Calculated properties

Ca3PClBr2 (P4/mmm) / PET-OMAD-S (machine-learned potential) / bulk modulus K: 38 GPa
Ta₃VPt₁₂ (Fmm2) / PET-OMAD-S (machine-learned potential) / bulk modulus K: 270 GPa
MgSn₄ZnO₆ (Cm) / rVV10 / bulk modulus K: 31 GPa
BaPdP (I4₁md) / MACE-MPA-0 (machine-learned potential) / bulk modulus K: 63 GPa
Ag₂GeS₃ (P2₁/c) / MACE-MPA-0 (machine-learned potential) / bulk modulus K: 24 GPa
Ni₂Cu₃Al₅ (Cm) / MACE-MPA-0 (machine-learned potential) / bulk modulus K: 127 GPa
V₇Co₆ (R3̄m) / MEAM (force field) / bulk modulus K: 168 GPa
Rb₂Na₂Cd₂TeSe₃ (Pm) / r²SCAN / bulk modulus K: 17 GPa
Pt2Pd7 (P-62m) / PET-OMAD-S (machine-learned potential) / bulk modulus K: 210 GPa
Pt8Cu (I4/mmm) / PET-OMat-S (machine-learned potential) / bulk modulus K: 229 GPa
CsGaCl₃ (P1̄) / GGA-PBEsol / bulk modulus K: 8 GPa
HfTi₅Nb₂N₈ (I4/mmm) / HSE / bulk modulus K: 314 GPa
PbGeSe2 (Cm) / rVV10 / bulk modulus K: 29 GPa
HgZn2SSe2 (I-4m2) / AM05 / bulk modulus K: 60 GPa
Sr₃Pt₄Ge₂ (C2/m) / PET-MAD-S 1.6 (machine-learned potential) / bulk modulus K: 69 GPa
Nb₄CoAg₂ (Cmmm) / HSE / bulk modulus K: 179 GPa
gold / MACE-MPA-0 (machine-learned potential) / bulk modulus K: 135 GPa; vs experiment: bulk modulus = 171 GPa
Sr3PbTe4 (P4/mmm) / GGA-PBEsol / bulk modulus K: 38 GPa
Sr₄Ca₂SnGeTe₈ (C2/m) / PET-OMat-S (machine-learned potential) / bulk modulus K: 35 GPa
SiGe₂ (C222₁) / PET-OMAD-S (machine-learned potential) / bulk modulus K: 60 GPa
AgCuAl₃ (I4mm) / PET-OMat-S (machine-learned potential) / bulk modulus K: 93 GPa
Pd₂PtB₂ (C2) / GGA-PBEsol / bulk modulus K: 219 GPa
LuScMn2Ru2Si4 (C222) / r²SCAN / bulk modulus K: 152 GPa
ordered Ta₀.₂₅Nb₀.₇₅Sn₂ (P422) / r²SCAN / bulk modulus K: 105 GPa